Calculated properties

Task: estimate the r²SCAN molecular dynamics result for the recoil ejection of MoBr from the surface of initially bare Mo(110), then modified (added Br: 7.2 per nm²) (kick along the outward normal to the group MoBr as a whole with ligands that it shared with its neighbours, which has 10 Mo-Mo, 1 Mo-Br and 2 Br-Mo bonds to the surface and whose Mo lies 2.07 Å below the highest atom, 0.84 nm² cell at 0 K, one trajectory after a recoil of 11.04 eV).
Answer: peak restoring force F_max on MoBr 5.33 eV/Å, Δz of MoBr at F_max 0.890 angstrom, polar ejection angle θ of MoBr at the moment of escape 61 degrees, in-plane COM kinetic energy of the outgoing MoBr as it escapes the surface 0.19 eV, kinetic energy of MoBr in its center-of-mass frame as it clears the surface 0.33 eV and slab kinetic energy as MoBr clears the surface 2.83 eV